Simulation summary

PBEsol gives tetragonal PtCu₂Al (P4/mmm, tetragonal) a formation enthalpy of -0.48 eV/atom.
MACE-MPA-0 (machine-learned potential) predicts that Zn2SnGeP4 (I-4) has a formation enthalpy of -0.21 eV/atom.
r²SCAN predicts that Ti4CN3 (P2/m) has a formation enthalpy of -1.57 eV/atom.
BEEF-vdW gives triclinic ZnIn₃PTe₄ (P1, triclinic) a formation enthalpy of -0.34 eV/atom.